Calculated properties

LDA predicts that FePt2 [I41/amd] has a net magnetization of 1.19 μ_B/atom. r2SCAN gives CoNiCu₂ [R3̄m, No. 166] a net magnetization of 0.51 μ_B/atom. r2SCAN gives a (110)-oriented Mn₅FeCo₄ surface [P4/mmm, No. 123] (slab thickness = 5.9 Å) a net magnetization of 2.83 μ_B/atom. HSE06 predicts that a film, in (110) orientation, of Co₂PtNi₂ (roughly 7 angstroms thick, using the ordered phase's crystallographic axes, outermost platinum atoms replaced by palladium) (remark: doubtful: the cells may be in different spin or electronic states, so their differences needn't come from the stated change) has a net magnetization of 1.25 μ_B/atom.